{"formula": "MnFe4 intermetallic", "sg": "No. 12", "case": "+2.4% (001) biaxial strain", "xc": "MACE-MPA-0 (machine-learned potential)", "strain energy E_s [meV per atom]": 12.35, "⟨σ_∥⟩ (tension positive) [GPa]": 7.019}
{"formula": "Ruddlesden–Popper Sr3V2O7", "case": "ε = +3.6% along [100], all other strain components zero", "xc": "DFT-PBEsol", "remark": "doubtful", "strain energy E_s [meV per atom]": 12.92, "tension-positive uniaxial stress [GPa]": 8.939}
{"formula": "COTe", "sg": "No. 160", "case": "under uniaxial strain of +2% in the [11-20] direction", "xc": "rVV10", "strain energy E_s [meV per atom]": 0.320, "tension-positive uniaxial stress [GPa]": 0.194}
{"formula": "manganese iron magnesium nitride MnFe2MgN", "sg": "No. 123", "case": "+2% (001) biaxial strain, out-of-plane dimension fixed", "xc": "MACE-MPA-0 (machine-learned potential)", "strain energy E_s [meV per atom]": 9.358, "⟨σ_∥⟩ (tension positive) [GPa]": 6.054}
{"formula": "YRu intermetallic", "sg": "No. 221", "case": "ε = -2.25% along [111], all other strain components zero", "xc": "SevenNet-l3i5 (machine-learned potential)", "strain energy E_s [meV per atom]": 4.307, "tension-positive uniaxial stress [GPa]": -3.133}
{"formula": "Fe2Co5Ni", "sg": "I4/mmm", "case": "-3% uniaxial strain along [001]", "xc": "DFT-PBEsol", "strain energy E_s [meV per atom]": 4.096, "tension-positive uniaxial stress [GPa]": -3.731}
{"formula": "Cr2C", "sg": "Fddd", "case": "-4.5% biaxial strain in the (001) plane", "xc": "DFT-r2SCAN", "remark": "doubtful", "strain energy E_s [meV per atom]": 81.93}
{"formula": "rock-salt InN", "case": "-2.4% (001) biaxial strain, out-of-plane dimension fixed", "xc": "SevenNet-l3i5 (machine-learned potential)", "strain energy E_s [meV per atom]": 18.56, "⟨σ_∥⟩ (tension positive) [GPa]": -10.22}
{"formula": "indium gallium aluminum antimonide InGaAlSb3", "sg": "No. 8", "case": "ε = +3% along [001], all other strain components zero", "xc": "DFT-PBEsol", "strain energy E_s [meV per atom]": 6.210, "tension-positive uniaxial stress [GPa]": 2.127}
{"formula": "Pt3SSe5", "sg": "No. 157", "case": "under uniaxial strain of +0.5% in the [11-20] direction", "xc": "CHGNet 0.3.0+D3(BJ) (machine-learned potential)", "remark": "doubtful: it relaxed to a cell whose proportions differ from the given one's by over 8%", "strain energy E_s [meV per atom]": 0.067, "tension-positive uniaxial stress [GPa]": 0.174}
{"formula": "Y2C3N6", "sg": "No. 12", "case": "+1.2% (001) biaxial strain", "xc": "DFT-PBEsol", "strain energy E_s [meV per atom]": 1.653, "⟨σ_∥⟩ (tension positive) [GPa]": 1.939}
{"formula": "Au2AgIn2Sn intermetallic", "sg": "No. 160", "case": "-2.4% (0001) biaxial strain", "xc": "DFT-r2SCAN", "remark": "doubtful", "strain energy E_s [meV per atom]": 7.046}
{"formula": "In7P3As3Sb", "sg": "No. 44", "case": "+1.12% shear deformation between [100] and [001]", "xc": "GFN1-xTB (tight binding)", "strain energy E_s [meV per atom]": -3.528, "tangential stress [GPa]": 0.121}
{"formula": "cesium sodium manganese hydride Cs2NaMnH6", "sg": "No. 164", "case": "+3% (0001) biaxial strain, out-of-plane dimension fixed", "xc": "MACE-MPA-0 (machine-learned potential)", "strain energy E_s [meV per atom]": 5.500, "⟨σ_∥⟩ (tension positive) [GPa]": 1.405}
{"formula": "Pd3Cu7 intermetallic", "sg": "No. 12", "case": "under uniaxial strain of -1.2% in the [001] direction", "xc": "MACE-MPA-0 (machine-learned potential)", "strain energy E_s [meV per atom]": 0.962, "tension-positive uniaxial stress [GPa]": -2.010}
{"formula": "BaGa2B2O7", "sg": "No. 63", "case": "-3% (001) biaxial strain", "xc": "DFT-PBEsol", "strain energy E_s [meV per atom]": 16.17, "⟨σ_∥⟩ (tension positive) [GPa]": -6.921}
{"formula": "W3Se2Te4", "sg": "No. 187", "case": "+1% (0001) biaxial strain", "xc": "rev-vdW-DF2", "strain energy E_s [meV per atom]": 2.493, "⟨σ_∥⟩ (tension positive) [GPa]": 1.643}
{"formula": "magnesium titanium tantalum oxide MgTi2TaO6", "sg": "No. 146", "case": "+0.8% (0001) biaxial strain", "xc": "DFT-PBEsol", "strain energy E_s [meV per atom]": 1.155, "⟨σ_∥⟩ (tension positive) [GPa]": 2.347}
{"formula": "Ta5Rh intermetallic", "sg": "No. 65", "case": "under uniaxial strain of +1% in the [100] direction", "xc": "PET-OMAD-S (machine-learned potential)", "strain energy E_s [meV per atom]": 0.638, "tension-positive uniaxial stress [GPa]": 1.207}
{"formula": "FePtNi4 intermetallic", "sg": "No. 12", "case": "+3.6% shear deformation between [001] and [010]", "xc": "EAM (force field)", "strain energy E_s [meV per atom]": 4.996, "tangential stress [GPa]": 3.925}
{"formula": "Mg2BeZn2Te5", "sg": "I-4m2", "case": "-1.6% uniaxial strain along [110]", "xc": "DFT-PBEsol", "strain energy E_s [meV per atom]": 0.869, "tension-positive uniaxial stress [GPa]": -0.540}
{"formula": "tin lead silicide Sn5Pb4Si3", "sg": "No. 156", "case": "+3% (11-20) biaxial strain", "xc": "PET-OMat-S (machine-learned potential)", "strain energy E_s [meV per atom]": 12.06, "⟨σ_∥⟩ (tension positive) [GPa]": 1.806}
{"formula": "In8As7Sb", "sg": "P-4m2", "case": "+1.2% biaxial strain in the (001) plane", "xc": "SevenNet-0 (machine-learned potential)", "strain energy E_s [meV per atom]": 1.429, "⟨σ_∥⟩ (tension positive) [GPa]": 0.617}
{"formula": "In2Al6As6BiSb", "sg": "No. 8", "case": "+3% shear deformation between [100] and [010]", "xc": "MACE-MPA-0+D3(BJ) (machine-learned potential)", "strain energy E_s [meV per atom]": 1.562, "tangential stress [GPa]": 0.647}
{"formula": "MgCd4S3Te2", "sg": "R3m", "case": "-1.5% uniaxial strain along [0001]", "xc": "DFT-r2SCAN", "strain energy E_s [meV per atom]": 1.326, "tension-positive uniaxial stress [GPa]": -0.897}
{"formula": "Cr3Si-type Nb3Si", "case": "-2.25% (001) biaxial strain, out-of-plane dimension fixed", "xc": "PET-OMat-S (machine-learned potential)", "strain energy E_s [meV per atom]": 21.04, "⟨σ_∥⟩ (tension positive) [GPa]": -9.595}
{"formula": "SnCd3STe3", "sg": "No. 156", "case": "-1.6% (11-20) biaxial strain", "xc": "MS0", "strain energy E_s [meV per atom]": 2.905, "⟨σ_∥⟩ (tension positive) [GPa]": -0.831}
{"formula": "AgC2N3", "sg": "Pnma", "case": "+3% biaxial strain in the (001) plane, other dimensions held", "xc": "SevenNet-l3i5 (machine-learned potential)", "remark": "doubtful: it relaxed to a cell whose proportions differ from the given one's by over 8%", "strain energy E_s [meV per atom]": 1.930, "⟨σ_∥⟩ (tension positive) [GPa]": 0.575}
{"formula": "HgGeSe", "sg": "No. 31", "case": "+2.4% (001) biaxial strain", "xc": "DFT-PBEsol", "remark": "doubtful", "strain energy E_s [meV per atom]": 5.502}
{"formula": "palladium silver arsenide Pd5Ag2As", "sg": "No. 139", "case": "-1.5% (110) biaxial strain", "xc": "MACE-MPA-0 (machine-learned potential)", "remark": "doubtful: it relaxed to a cell whose proportions differ from the given one's by over 8%", "strain energy E_s [meV per atom]": 2.576, "⟨σ_∥⟩ (tension positive) [GPa]": -1.615}
{"formula": "CuAuBi2Te6", "sg": "Cm", "case": "+1.6% uniaxial strain along [001]", "xc": "DFT-PBEsol", "strain energy E_s [meV per atom]": 1.040, "tension-positive uniaxial stress [GPa]": 0.647}
{"formula": "rutile MgF2", "sg": "P42/mnm", "case": "+1% biaxial strain in the (110) plane", "xc": "DFT-r2SCAN", "strain energy E_s [meV per atom]": 1.733, "⟨σ_∥⟩ (tension positive) [GPa]": 2.513}